Simulation summary

formula	symmetry	case	functional	result
In₃Li	I4/mmm	-	r²SCAN	crystal density 6.344 g cm⁻³; mean nearest-neighbour distance 3.162 Å; lattice constant a 4.471 Å; unit-cell parameter c 9.202 Å; mean distance d_avg of the 12 nearest atoms from the Li site 3.192 Å
NaSTl	P4/nmm	-	HSE	crystal density 5.561 g cm⁻³; mean nearest-neighbour distance 2.814 Å; lattice constant a 4.771 Å; unit-cell parameter c 6.807 Å; mean distance d_avg of the 9 nearest atoms from the Tl site 3.389 Å
AgNi₅	P4/mmm	-	r²SCAN	crystal density 9.519 g cm⁻³; mean nearest-neighbour distance 2.454 Å; lattice constant a 2.564 Å; unit-cell parameter c 10.65 Å; mean distance d_avg of the 12 nearest atoms from the Ag site 2.681 Å
MoN₄Ru₂Ti	P3m1	-	GGA-PBEsol	crystal density 8.515 g cm⁻³; mean nearest-neighbour distance 2.041 Å; lattice constant a 2.853 Å; unit-cell parameter c 11.12 Å; mean distance d_avg of the 6 nearest atoms from the Ru site 2.185 Å
LuN₄Zr₃	Pm3̄m	-	r²SCAN	crystal density 8.510 g cm⁻³; mean nearest-neighbour distance 2.309 Å; lattice constant a 4.618 Å; mean distance d_avg of the 6 nearest atoms from the Lu site 2.309 Å
AsI₄P₃Te₄	P3m1	-	r2SCAN+D3(BJ)	crystal density 5.418 g cm⁻³; mean nearest-neighbour distance 2.773 Å; lattice constant a 7.921 Å; unit-cell parameter c 6.689 Å; mean separation ⟨d⟩ between arsenic and its 6 closest neighbors 2.889 Å; mean separation ⟨d⟩ between phosphorus and its 6 closest neighbors 2.844 Å
Ta₃W₂	I4/mmm	-	r²SCAN	crystal density 17.75 g cm⁻³; mean nearest-neighbour distance 2.780 Å; lattice constant a 3.239 Å; unit-cell parameter c 16.24 Å; mean distance d_avg of the 8 nearest atoms from the W site 2.790 Å
Cl₆PdSr	R3̄	-	r²SCAN	crystal density 3.250 g cm⁻³; mean nearest-neighbour distance 2.410 Å; lattice constant a 6.355 Å; unit-cell parameter c 17.82 Å; average first-shell bond length around the Cl site 2.331 Å
HfRh2Zn	P4/mmm	-	r²SCAN	crystal density 12.44 g cm⁻³; mean nearest-neighbour distance 2.702 Å; lattice constant a 4.206 Å; unit-cell parameter c 3.394 Å; mean distance d_avg of the 12 nearest atoms from the Rh site 2.793 Å
ZrTi3C4	I4/mmm	-	r²SCAN	crystal density 5.370 g cm⁻³; mean nearest-neighbour distance 2.194 Å; lattice constant a 4.446 Å; unit-cell parameter c 8.851 Å; mean distance d_avg of the 6 nearest atoms from the Ti site 2.214 Å
AgCd₃La₂	P6̄m2	pressurized to 1.5 GPa	r²SCAN	crystal density 7.944 g cm⁻³; mean nearest-neighbour distance 3.019 Å; average first-shell bond length around the Cd site 3.193 Å
ordered Hg₀.₅Zn₀.₅Se	R3m	-	r²SCAN	crystal density 6.777 g cm⁻³; mean nearest-neighbour distance 2.509 Å; lattice constant a 4.171 Å; unit-cell parameter c 20.68 Å; mean distance d_avg of the 4 nearest atoms from the Se site 2.569 Å